Simulation summary

A Ga atom (bonded to 5 O at 1.86 to 2.03 Å) in non-crystalline InGaZnO4 formed by cooling at 270 kelvin per picosecond (quenched sample no. 4, free of defects) was studied in r2SCAN with semicore states (remark: such values missed their lab check; a learned potential made the glass; the sign means little, as η is near 1), where its quadrupole coupling C_Q of ⁷¹Ga equals 6.2 MHz.
Within PBEsol, the band of the Si-C stretch of CH3 bonded to Si (mixed with the motion of the slab's own bonds; 8 modes per cell) on α-cristobalite SiO2(101) with 4.9 Si-CH3 per nm² (A_cell = 1.6 nm²) (remark: such values missed their lab check in r2SCAN+rVV10; less sure, as it couples to atoms that were held) is found to have a harmonic wavenumber (intensity-weighted mean) of 754 cm-1.